formula; space group; system; functional; remark; result
TiN(100) surface without adsorbates; -; one impact of a neutral 50 eV Ar atom, incident at 55° from the normal, on a line that passes 1.00 Å from N at the top and 0.68 Å from Ti 0.2 Å below the top, slab at 0 K, at the moment of the greatest force on the projectile; r2SCAN+rVV10 on r2SCAN geometries; "not checked against measurements; one trajectory, not a mean"; potential energy referenced to the undisturbed surface and a distant projectile 18.05 eV
Mo(110) with 3.6 Cl per nm² on its terrace; -; etch step *MoCl + *Cl → MoCl2(g) (the Mo is an adatom, and takes Cl from the terrace), 1.12 nm² cell; rev-vdW-DF2//r2SCAN+rVV10; "not checked against measurements; a higher saddle may lie on the way"; "forward activation energy 0.29 eV; reverse activation energy from the adsorbed products 0.52 eV"
reaction Ni(CO)4* → Ni(CO)3* + CO* on Ni-terminated δ-Ni2Si(100) (axes b < a < c) precovered with 2.9 N(CH3)2 per nm²; -; A = 1.05 nm²; RPBE//rev-vdW-DF2; "the layer rearranges into a higher form than its reference, and a lower one may exist; the saddle is mainly another motion than the bond's breaking; the top lies below the separated reactants or products"; transition-state energy relative to the gas-phase reactant 0.16 eV
intermediate of the gas-phase ligand exchange Ru(CH2CHCH2)2(cod) + AlCl3 → Ru(CH2CHCH2)(cod)Cl + Al(CH2CHCH2)Cl2; -; "singlet, with both the old and the new bonds; cod: 1,5-cyclooctadiene"; PBE0-D3(BJ)//ωB97X-D3(BJ); not checked against measurements; H_rel (298 K, separated reactants as zero) -58.5 kJ mol⁻¹
Cd adatom on a free-standing 1T-PtS2 monolayer with a nearest-neighbour S divacancy across the layer, one vacancy in the top and one in the bottom face; -; -; HSE06+rVV10 on r2SCAN+rVV10 geometries; "the same calculation in r2SCAN+rVV10 missed its lab check; the empty opening is metastable"; "binding energy at the most stable site, relative to the free atom (positive = bound) 1.61 eV; energy of the transition state for crossing the sheet, with the free atom as zero -0.13 eV; energy at the most stable site relative to an adatom on the pristine sheet -1.39 eV; saddle-point energy for permeation through the sheet, relative to an adatom on the pristine sheet 0.09 eV"
α-cristobalite SiO2(101) with a single-silanol density of 4.9 nm⁻²; -; "band of the symmetric Hf-O stretch of O bonded to C and Hf (mixed with the O-C stretch of CH3 bonded to O; one mode per cell) at the reacting site before the step O-Hf(OMe)3* + H2O → O-Hf(OH)(OMe)2* + MeOH (earlier: Hf(OMe)4 monomer binds at O-H and loses OMe as MeOH), simulation cell of 1.6 nm²"; r2SCAN+rVV10; "such values missed their lab check in r2SCAN+rVV10; less sure, as it couples to atoms that were held"; "band position (harmonic approximation) 504 1/cm; harmonic vibrational frequency upon H-to-D isotopic substitution 479 1/cm"
cubic Al3Sc; No. 221; W replacing Al at the coherent twin interface with (111) twin plane, twinned by reflection; RPBE on rescaled r2SCAN geometries (VASP); not checked against measurements; segregation energy at the site closest to the fault plane (negative = bound) -0.088 eV
monoclinic InGaZnO4; No. 10; W_In-Li_Zn complex, Ga and Zn ordered in rows, charge 0, spin 1, on the In site with 6 O at a mean 2.19 Å, about C1 symmetry, nucleus: In with 6 O at 2.15 to 2.25 Å, 3.3 Å from the atom with the most spin; r2SCAN on HSE06 geometries; "sensitive to the k-mesh; the isotropic part lacks core polarization"; "isotropic hyperfine coupling constant a_iso for ¹¹⁵In 383 MHz; ¹¹⁵In anisotropic HF coupling A_aniso (A∥ = A_iso + 2A_aniso) 2.97 MHz"